Computed values

- TiSiO4 [Cmmm], F substituting for O (next to 1 Si and 2 Ti), 12.5% F: DFT (PBEsol) theoretical occupied-unoccupied gap 0.098 eV
- tetragonal strontium nickel molybdate, N replacing O (NO) (4-fold site), 16.7% N doping: PW91 theoretical occupied-unoccupied gap 0.000 eV
- Y4Bi3Sb [Pm-3m, no. 221], neutral Sb-on-Bi antisite (SbBi), 32-atom simulation cell: r2SCAN meta-GGA theoretical occupied-unoccupied gap 0.000 eV
- In4Sb3As [P-43m], neutral O interstitial, 32-atom cell: DFT (PBE) theoretical occupied-unoccupied gap 0.000 eV
- In2Ga9GeAs12 [Cm, no. 8], closely spaced impurity pair: r2SCAN meta-GGA theoretical occupied-unoccupied gap 0.000 eV
- BiSb3Se6 [R3m, no. 160], Br replacing Se (BrSe) (site 2 of 6), 4.17% Br doping: revTPSS theoretical occupied-unoccupied gap 0.000 eV
- t-elemental selenium, neutral interstitial Se (Se_i), 27-atom simulation cell: WC theoretical occupied-unoccupied gap 0.000 eV
- ordered In0.5Ga0.5As [P3m1, no. 156]: optB88-vdW theoretical occupied-unoccupied gap 0.000 eV
- carbon (C), substitutional P atom (PC) in a sheet, 1-in-32 replacement: HSE06 hybrid DFT theoretical occupied-unoccupied gap 0.780 eV, total spin moment ms of the cell 1 μ_B, highest spin magnetic moment among all atomic sites 0.109 μ_B
- Li6SbBi [R-3m, no. 166], neutral Sb vacancy defect (VSb), -0.5% biaxial strain in the (0001) plane (cubic {111}), 32-atom supercell: B3LYP theoretical occupied-unoccupied gap 0.374 eV, total spin moment ms of the cell 1 μ_B, highest spin magnetic moment among all atomic sites 0.019 μ_B
- ordered W0.25Mo0.75S2 [P-6m2, no. 187], Re replacing Mo (ReMo) (site 1 of 2), 11.1% Re doping: DFT (PBE) theoretical occupied-unoccupied gap 0.000 eV
- ordered SnS1.5Te0.5 [Ima2, no. 46]: PBEsol+D3(BJ) theoretical occupied-unoccupied gap 0.055 eV
- Cd4ZnSe4Te [Cm]: DFT (PBE) theoretical occupied-unoccupied gap 0.000 eV
- Ge2SiN4 [P2_1/m, no. 11], C replacing N (CN) (site 3 of 4), 1-in-16 replacement: HSE06@PBE theoretical occupied-unoccupied gap 1.876 eV, total spin moment ms of the cell 1 μ_B, highest spin magnetic moment among all atomic sites 0.239 μ_B
- TiRuIrAl [P4mm, no. 99]: DFT (PBEsol) theoretical occupied-unoccupied gap 0.000 eV
- SnSi9 [R3m], Al substituting for Sn, 1 in 4: r2SCAN meta-GGA (remark: doubtful: the moment doesn't fit the electron count, so bands are partly filled on this k-mesh) theoretical occupied-unoccupied gap 0.000 eV
- Cs2InTlH6 [Fm-3m, no. 225], Cd replacing Tl (CdTl), 1-in-4 replacement: DFT (PBEsol) theoretical occupied-unoccupied gap 0.000 eV
- tantalum(IV) sulfide (TaS2), Sc replacing Ta (ScTa) in a sheet, +4% in-plane biaxial strain, 1 in 12 substituted: HSE06 hybrid DFT theoretical occupied-unoccupied gap 0.000 eV
- SnSi2 [Cm], neutral Si vacancy (next to 2 Si and 2 Sn), 30-atom cell: DFT (PBEsol) theoretical occupied-unoccupied gap 0.000 eV
- InGa5As6 [P31m, no. 157], neutral In-on-Ga antisite (InGa) (site 2 of 2), 36-atom simulation cell: DFT (PBEsol) theoretical occupied-unoccupied gap 0.161 eV
- lonsdaleite germanium, biaxially strained by +1.5% in the (0001) plane: DFT (PBEsol) theoretical occupied-unoccupied gap 0.000 eV
- rock salt magnesia, neutral F interstitial (F_i), 32-atom simulation cell: HSE06@PBE theoretical occupied-unoccupied gap 3.480 eV, total spin moment ms of the cell 1 μ_B, highest spin magnetic moment among all atomic sites 0.411 μ_B
- laitakarite (Bi4Se3), neutral Se vacancy defect (VSe) (3-fold site), 28-atom simulation cell: PBE+D3(BJ) theoretical occupied-unoccupied gap 0.030 eV
- Pb4SnSe5 [R-3m, no. 166]: DFT (PBEsol) theoretical occupied-unoccupied gap 0.157 eV